Simulation summary

4Ha-niobium(IV) selenide, W replacing Nb (site 3 of 3), 1 in 12; LDA; density of electronic states g(E) within roughly 0.4 eV on either side of the Fermi level: 0.714 states/eV per atom
Hf4AuGeN2 in P-6m2, As replacing Au, 1 in 4; r2SCAN+SOC; density of electronic states g(E) within roughly 0.4 eV on either side of the Fermi level: 0.355 states/eV per atom
Ti2NbB4 in Immm, Zr substituting for Nb, 1 in 5; SCAN; density of electronic states g(E) within roughly 0.4 eV on either side of the Fermi level: 0.302 states/eV per atom
Cu2SiSe3 in Imm2, neutral Ar interstitial, 30-atom cell; r2SCAN+SOC; density of electronic states g(E) within roughly 0.4 eV on either side of the Fermi level: 0.106 states/eV per atom
Fe4NiAl5 in P4/mmm, Pt substituting for Ni, 1 in 4; r²SCAN (remark: doubtful); density of electronic states g(E) within roughly 0.4 eV on either side of the Fermi level: 0.491 states/eV per atom; spin polarization near the Fermi level: -34.20 %; total spin moment ms of the cell: 13.52 μB; maximum local spin moment: 2.563 μB
Ta4AlSi in P4/mcc, neutral Si vacancy, 24-atom cell; r²SCAN; density of electronic states g(E) within roughly 0.4 eV on either side of the Fermi level: 0.583 states/eV per atom
purple plague (gold dialuminide) in Fm-3m, Hg replacing Al, 1 in 16; HSE06; density of electronic states g(E) within roughly 0.4 eV on either side of the Fermi level: 0.262 states/eV per atom
Pt2Te3 in R-3m, Cd substituting for Pt (next to 3 Pt and 3 Te), 1 in 16; rVV10; density of electronic states g(E) within roughly 0.4 eV on either side of the Fermi level: 0.401 states/eV per atom
ordered Sn0.1875Ge0.0625Si0.75 in Cm, neutral Sn-on-Si antisite (site 5 of 12), 32-atom cell; HSE06; density of electronic states g(E) within roughly 0.4 eV on either side of the Fermi level: 0.065 states/eV per atom
VSn2NbS8 in P2/m, Te replacing S (site 2 of 4), 1 in 16; r2SCAN+D3(BJ); density of electronic states g(E) within roughly 0.4 eV on either side of the Fermi level: 0.190 states/eV per atom; spin polarization near the Fermi level: 70.68 %; total spin moment ms of the cell: 3.987 μB; maximum local spin moment: 1.658 μB
MgPt2In in P4/mmm, Pb replacing In, 1 in 8; HSE06; density of electronic states g(E) within roughly 0.4 eV on either side of the Fermi level: 0.242 states/eV per atom
Pt6Al8Si in R-3; HSE06; density of electronic states g(E) within roughly 0.4 eV on either side of the Fermi level: 0.147 states/eV per atom
Sr2Cu4Ga3Sn in P-4m2, Pd replacing Cu (site 3 of 3), 12.5% Pd; r²SCAN; density of electronic states g(E) within roughly 0.4 eV on either side of the Fermi level: 0.433 states/eV per atom
V2FeGa in Ama2, neutral V vacancy (site 2 of 2), 32-atom cell; SOGGA11; density of electronic states g(E) within roughly 0.4 eV on either side of the Fermi level: 0.910 states/eV per atom
HfZr2N3 in P-6m2, neutral N vacancy (site 3 of 3), 48-atom cell; r²SCAN; density of electronic states g(E) within roughly 0.4 eV on either side of the Fermi level: 0.271 states/eV per atom
pentavanadium octasulfide in C2/m, Sb replacing vanadium (site 1 of 3), 1 in 10; optB86b-vdW; density of electronic states g(E) within roughly 0.4 eV on either side of the Fermi level: 0.621 states/eV per atom; spin polarization near the Fermi level: 13.68 %; total spin moment ms of the cell: 2.122 μB; maximum local spin moment: 1.621 μB
Ca2PdAu3Ga4 in C222, Cd replacing Au (4-fold site), 1 in 9; PBEsol; density of electronic states g(E) within roughly 0.4 eV on either side of the Fermi level: 0.423 states/eV per atom
YZn6Ga2 in P4/mmm, La replacing Y, 1 in 4; HSE06; density of electronic states g(E) within roughly 0.4 eV on either side of the Fermi level: 0.208 states/eV per atom
Mg3Y3Ag2Zn in P31m, neutral Mg-on-Ag antisite, 27-atom cell; HSE12; density of electronic states g(E) within roughly 0.4 eV on either side of the Fermi level: 0.535 states/eV per atom
BaRhCu2 in R3m, neutral Rh-on-Cu antisite (site 2 of 2), 32-atom cell; r²SCAN (remark: doubtful: the average over energy may be far from the value at the Fermi level itself, and can even change the other way); density of electronic states g(E) within roughly 0.4 eV on either side of the Fermi level: 0.550 states/eV per atom
Ti2VCN2 in I4mm, B replacing C, 1 in 5; MGGAC; density of electronic states g(E) within roughly 0.4 eV on either side of the Fermi level: 0.460 states/eV per atom
211 MAX phase vanadium aluminium carbide, Cl replacing C, 1 in 8; LDA; density of electronic states g(E) within roughly 0.4 eV on either side of the Fermi level: 0.608 states/eV per atom
MoPt9Cu2 in P4/mmm, neutral Pt-on-Cu antisite, 48-atom cell; PBEsol; density of electronic states g(E) within roughly 0.4 eV on either side of the Fermi level: 0.993 states/eV per atom
Ru3NiAl4 in Pmmm, Co substituting for Ni, 1 in 4; MGGAC; density of electronic states g(E) within roughly 0.4 eV on either side of the Fermi level: 0.558 states/eV per atom
niobium(II) sulfide in P3m1, Re replacing Nb, 1 in 18; GFN1-xTB (tight binding) (remark: doubtful: it relaxed to a cell whose proportions differ from the given one's by over 8%); density of electronic states g(E) within roughly 0.4 eV on either side of the Fermi level: 1.522 states/eV per atom
Chevrel-phase UMo6S8; r²SCAN; density of electronic states g(E) within roughly 0.4 eV on either side of the Fermi level: 0.427 states/eV per atom; spin polarization near the Fermi level: 50.67 %; maximum local spin moment: 2.390 μB
SrMgHfPt2 in I-4m2, Pd replacing Pt, 1 in 10; PBEsol; density of electronic states g(E) within roughly 0.4 eV on either side of the Fermi level: 0.679 states/eV per atom
TiIr2Cu in P4/mmm, Zn substituting for Cu, 1 in 8; HSE06; density of electronic states g(E) within roughly 0.4 eV on either side of the Fermi level: 0.558 states/eV per atom
Ca10InHg5 in Cmme, far pair; HSE06; density of electronic states g(E) within roughly 0.4 eV on either side of the Fermi level: 0.696 states/eV per atom
LaZrTaN3 in P2_1/m; HSE06; density of electronic states g(E) within roughly 0.4 eV on either side of the Fermi level: 0.241 states/eV per atom
Ca3Ru4Ge4 in I-43m, neutral Ge-on-Ca antisite, 44-atom cell; N12; density of electronic states g(E) within roughly 0.4 eV on either side of the Fermi level: 0.548 states/eV per atom
Sr2CaPd3Sb4 in C222; r2SCAN-L; density of electronic states g(E) within roughly 0.4 eV on either side of the Fermi level: 0.434 states/eV per atom